Calculations on the dissociation of adsorbed NH into adsorbed H and N on NH-covered Rh(211) (precoverage 9.4 nm⁻²) (cell cross-section 1.07 nm^2) with r²SCAN+rVV10//rev-vdW-DF2 (remark: the same calculation in rev-vdW-DF2 missed its lab check on clean surfaces' barriers; the slab's lower magnetic state isn't used) yield an activation barrier from the adsorbed reactant of 0.72 eV and an energy of the transition state less that on the clean surface, both relative to the gas of 0.99 eV.

Calculations on the reaction Ti(N(CH3)2)4* → Ti(CH3NCH2)(N(CH3)2)3* + H* on Si-terminated C54-TiSi2(111) precovered with 8.8 Si per nm² (1.82 nm² cell) with r²SCAN+rVV10//rev-vdW-DF2 (remark: the same calculation in rev-vdW-DF2 missed its lab check on clean surfaces' barriers; the search may have missed a lower arrangement of the layer) yield an activation barrier from the adsorbed reactant of 1.18 eV and an energy of the transition state relative to the gas-phase reactant of -0.71 eV.

Calculations on the I-elimination step cyclo[C(CH2CH3)(SiI2)CHCHCHCH]* → cyclo[C(CH2CH3)(SiI)CHCHCHCH]* + I* on a CoSi2(110) slab with Co/Si termination with r²SCAN+rVV10//rev-vdW-DF2 (remark: the same calculation in rev-vdW-DF2 missed its lab check) yield an activation barrier from the adsorbed reactant of 0.15 eV.

With rev-vdW-DF2, we obtain for the reaction Al(N(CH3)2)3* → Al(N(CH3)2)2* + N(CH3)2* on Al-terminated θ-CuAl2(001) precovered with 1.1 iPr-amd per nm² (1.83 nm² cell, iPr-amd: N,N'-diisopropylacetamidinate) (remark: this method missed its lab check on clean surfaces' barriers; the surface itself rearranges) an activation barrier from the adsorbed reactant of 1.08 eV.

With RPBE//rev-vdW-DF2, we obtain for Cl loss from SiH3Cl* to give SiH3* and Cl* on the Si-terminated (10-12) facet of NbSi2 already carrying 16.3 F adatoms per nm² (cell cross-section 1.53 nm^2) (remark: the surface itself rearranges; an adsorbed state may be short-lived; it may split as it lands; the layer has a lower arrangement that the search missed; the barrier may be too high, as the path starts above the reactants' lowest state; the saddle has no imaginary mode on a rigid slab; the layer rearranges into a higher form than its reference, and a lower one may exist; may include a further rebuilding of the surface; the reactant is unbound in this method, so this means little) an activation barrier from the adsorbed reactant of 4.54 eV.

With r²SCAN+rVV10//rev-vdW-DF2, we obtain for the reaction Ru(PhEt)(chd)* → Ru(chd)* + PhEt* on Ru(10-15) precovered with 5.9 O per nm² (1.69 nm² cell, PhEt: ethylbenzene, chd: 1,3-cyclohexadiene) (remark: the same calculation in rev-vdW-DF2 missed its lab check on clean surfaces' barriers; a bond is so stretched that an adsorbate may be little more than its pieces; the layer rearranges into a higher form than its reference, and a lower one may exist; the search may have missed a lower arrangement of the layer) an activation barrier from the adsorbed reactant of 0.10 eV.

With rev-vdW-DF2, we obtain for Al(CH3)2ClI(ads) → Al(CH3)ClI(ads) + CH3(ads) on η2-phase CuAl(001), Al/Cu-terminated, Miller indices referred to axes b < c < a (remark: this method missed its lab check) an activation barrier from the adsorbed reactant of 0.91 eV.

With r²SCAN+rVV10//rev-vdW-DF2, we obtain for the reaction Ir(C2H4)2(acac)* → Ir(CH3C(O)CC(CH3)O)(C2H4)2* + H* on Ir(111) precovered with 15.5 Zn per nm² (1.61 nm² cell, acac: acetylacetonate) (remark: the same calculation in rev-vdW-DF2 missed its lab check on clean surfaces' barriers; the barrier may be far too high, as the path may not begin at the reactant's lowest pose) an activation barrier from the adsorbed reactant of 1.30 eV and an energy of the transition state relative to the gas-phase reactant of 0.27 eV.